Calculated properties

r2SCAN run on SnCdS2 (space group R-3m) (remark: without LO-TO splitting) finished: maximum zone-center phonon frequency (no LO-TO splitting) = 245 cm⁻¹
HSE06 run on monoclinic AsIn3S3 (space group Cm, no. 8), +1.5% uniaxial strain parallel to [001] (remark: without LO-TO splitting) finished: maximum zone-center phonon frequency (no LO-TO splitting) = 351 cm⁻¹
r²SCAN+D3(BJ)-ATM run on triclinic AuCl6Zr (space group P-1, no. 2) finished: average volume per atom = 25 Å³/atom
PET-OMAD-S (machine-learned potential) run on tetragonal AgAl3As2Te2 (space group P-4m2, no. 115) finished: G_Hill = 22.83 GPa, Hill Young's modulus EH = 60.39 GPa, elastic constant C11 = 93.64 GPa, elastic constant C12 = 29.57 GPa, elastic constant C13 = 45.71 GPa, elastic constant C33 = 81.26 GPa
r2SCAN run on tetragonal Br4Cs5H (space group I4/m, no. 87) finished: mass per unit volume = 3.532 g/cm3, mean nearest-neighbor separation = 3.463 Å, unit-cell parameter a = 11.32 Å, cell parameter along the c axis = 7.230 Å, mean nearest-neighbour (NN) distance of cesium for a coordination number of 6 = 3.596 Å
PBEsol run on monoclinic CuLuS3Sn (space group P21/m, no. 11) finished: average volume per atom = 20 Å³/atom
LDA run on WAuSe4 (space group P2/m), on the lattice of CrAuSe4 finished: near-Fermi-level density of states (DOS, window half-width ≈ 0.4 eV) = 0.483 states/eV per atom
EAM (force field) run on A15 Fe (space group Pm-3n) (remark: without LO-TO splitting) finished: maximum zone-center phonon frequency (no LO-TO splitting) = 401 cm⁻¹
r²SCAN+SOC run on Pd4GeSi (space group P4/mmm) finished: average volume per atom = 16 Å³/atom
evGW0@r²SCAN run on tetragonal CdHgS4Zn2 (space group P-42m, no. 111) finished: computed lowest direct bandgap = 2.042 eV
PET-OMAD-S (machine-learned potential) run on tetragonal Ag3BaSi (space group I4mm, no. 107) finished: average volume per atom = 22 Å³/atom
r²SCAN+rVV10 run on tetragonal HgS2Sn (space group P4/mmm, no. 123) finished: K0 = 71 GPa